Computed values

Q: What does r²SCAN+rVV10+SOC give for a neutral Te interstitial (Te_{i}) in hexagonal MoTiW2Te8 in P-6m2 (supercell size: 36 atoms) (remark: doubtful: the cells may differ in a second way, such as a distortion that only some of them made, so their differences needn't come from the stated change)?
A: The D(E) averaged from about 0.4 eV below to about 0.4 eV above E_F is 0.232 states/eV per atom.

Q: What does MVS give for cubic Pd7Rh in Fm-3m?
A: The D(E) averaged from about 0.4 eV below to about 0.4 eV above E_F is 1.735 states/eV per atom.

Q: What does hybrid DFT (HSE06) give for tetragonal Pd5YMg2 in I4/mmm?
A: The D(E) averaged from about 0.4 eV below to about 0.4 eV above E_F is 0.264 states/eV per atom.

Q: What does TM give for Ta-site Bi (Bi_{Ta}) in trigonal Ta2N in P-31m (sublattice concentration 1/18)?
A: The D(E) averaged from about 0.4 eV below to about 0.4 eV above E_F is 0.402 states/eV per atom.